DFT results

[r²SCAN] YGaO3 in C2/c, at 300 K: lattice contribution to the thermal conductivity = 5.7 W/(m K), κL (isotopically pure) = 5.7 W/(m K), phonon thermal conductivity κph in grains of size 100 nm = 3.8 W/(m K), lattice heat diffusivity = 2.4 mm²/s, isochoric volumetric heat capacity = 2.41 MJ/(m³ K), heat-capacity-weighted anharmonic phonon linewidth as a percentage of frequency = 1.7
[r2SCAN+rVV10] Sc2Te3 in P21/m, at 300 K: lattice contribution to the thermal conductivity = 3.4 W/(m K), κL (isotopically pure) = 3.4 W/(m K), phonon thermal conductivity κph in grains of size 100 nm = 2.1 W/(m K), lattice heat diffusivity = 2.5 mm²/s, isochoric volumetric heat capacity = 1.33 MJ/(m³ K), heat-capacity-weighted anharmonic phonon linewidth as a percentage of frequency = 1.6
[r2SCAN+rVV10] TlKO in C2/m, absolute temperature 300 K: lattice contribution to the thermal conductivity = 2.4 W/(m K), κL (isotopically pure) = 2.4 W/(m K), phonon thermal conductivity κph in grains of size 100 nm = 1.7 W/(m K), lattice heat diffusivity = 1.4 mm²/s, isochoric volumetric heat capacity = 1.70 MJ/(m³ K), heat-capacity-weighted anharmonic phonon linewidth as a percentage of frequency = 5.0
[r2SCAN+U] MnNa2SiO4 in Pc, absolute temperature 300 K: lattice contribution to the thermal conductivity = 4.7 W/(m K), κL (isotopically pure) = 4.7 W/(m K), phonon thermal conductivity κph in grains of size 100 nm = 3.2 W/(m K), lattice heat diffusivity = 2.0 mm²/s, isochoric volumetric heat capacity = 2.37 MJ/(m³ K), heat-capacity-weighted anharmonic phonon linewidth as a percentage of frequency = 2.7
[r²SCAN] rhombohedral B13C2, absolute temperature 600 K (remark: metallic, and in good metals electrons carry most of the heat; by r2SCAN, their part is 16 W/(m K) at 300 K; the lattice part leaves out scattering by electrons, so may be too high): lattice contribution to the thermal conductivity = 39 W/(m K), κL (isotopically pure) = 42 W/(m K), phonon thermal conductivity κph in grains of size 100 nm = 23 W/(m K), lattice heat diffusivity = 8.8 mm²/s, isochoric volumetric heat capacity = 4.39 MJ/(m³ K), heat-capacity-weighted anharmonic phonon linewidth as a percentage of frequency = 0.65
[r²SCAN] Al2PbO4 in Ama2, absolute temperature 300 K: lattice contribution to the thermal conductivity = 2.3 W/(m K), κL (isotopically pure) = 2.3 W/(m K), phonon thermal conductivity κph in grains of size 100 nm = 2.1 W/(m K), lattice heat diffusivity = 1.1 mm²/s, isochoric volumetric heat capacity = 2.06 MJ/(m³ K), heat-capacity-weighted anharmonic phonon linewidth as a percentage of frequency = 2.8
[r²SCAN] CuPrS2 in P2_1/c, absolute temperature 300 K: lattice thermal conductivity along the a axis = 1.1 W/(m K), lattice thermal conductivity along [010] = 1.3 W/(m K), lattice part of the thermal conductivity along c = 1.2 W/(m K)
[r²SCAN] Zr2FePdBi2 in I-42d, at 600 K: lattice contribution to the thermal conductivity = 3.2 W/(m K), κL (isotopically pure) = 3.2 W/(m K), phonon thermal conductivity κph in grains of size 100 nm = 2.3 W/(m K), lattice heat diffusivity = 1.7 mm²/s, isochoric volumetric heat capacity = 1.93 MJ/(m³ K), heat-capacity-weighted anharmonic phonon linewidth as a percentage of frequency = 1.5
[r²SCAN] scottyite (Cu2BaSi2O7), absolute temperature 600 K: lattice thermal conductivity along the a axis = 1.5 W/(m K), lattice thermal conductivity along [010] = 2.2 W/(m K), lattice part of the thermal conductivity along c = 2.3 W/(m K)
[r2SCAN+U] V2O3F in Cmcm, at 600 K: lattice thermal conductivity along the a axis = 9.4 W/(m K), lattice thermal conductivity along [010] = 7.0 W/(m K), lattice part of the thermal conductivity along c = 12 W/(m K)
[r²SCAN] tetragonal HfF4, absolute temperature 300 K: lattice contribution to the thermal conductivity = 5.7 W/(m K), κL (isotopically pure) = 5.7 W/(m K), phonon thermal conductivity κph in grains of size 100 nm = 4.4 W/(m K), lattice heat diffusivity = 2.0 mm²/s, isochoric volumetric heat capacity = 2.87 MJ/(m³ K), heat-capacity-weighted anharmonic phonon linewidth as a percentage of frequency = 2.4
[r2SCAN+rVV10] AlBiSeCl4 in I-4, absolute temperature 300 K: lattice thermal conductivity along the a axis = 0.32 W/(m K), lattice thermal conductivity along [010] = 0.32 W/(m K), lattice part of the thermal conductivity along c = 0.27 W/(m K)
[r²SCAN] Ga2Se2S in Cc, at 600 K: lattice contribution to the thermal conductivity = 2.9 W/(m K), κL (isotopically pure) = 2.9 W/(m K), phonon thermal conductivity κph in grains of size 100 nm = 1.9 W/(m K), lattice heat diffusivity = 1.7 mm²/s, isochoric volumetric heat capacity = 1.66 MJ/(m³ K), heat-capacity-weighted anharmonic phonon linewidth as a percentage of frequency = 2.6
[r²SCAN] CuPSe in Pnma, absolute temperature 300 K (remark: metallic, and in good metals electrons carry most of the heat; the lattice part leaves out scattering by electrons, so may be too high): lattice thermal conductivity along the a axis = 6.8 W/(m K), lattice thermal conductivity along [010] = 7.0 W/(m K), lattice part of the thermal conductivity along c = 6.7 W/(m K)
[r2SCAN+rVV10] InBiSe3 in R3m, absolute temperature 300 K: lattice thermal conductivity along the a axis = 1.2 W/(m K), lattice thermal conductivity along [010] = 1.2 W/(m K), lattice part of the thermal conductivity along c = 0.47 W/(m K)
[r²SCAN] InGa7O12 in P-1, at 600 K: lattice contribution to the thermal conductivity = 5.4 W/(m K), κL (isotopically pure) = 5.4 W/(m K), phonon thermal conductivity κph in grains of size 100 nm = 3.8 W/(m K), lattice heat diffusivity = 1.5 mm²/s, isochoric volumetric heat capacity = 3.48 MJ/(m³ K), heat-capacity-weighted anharmonic phonon linewidth as a percentage of frequency = 3.1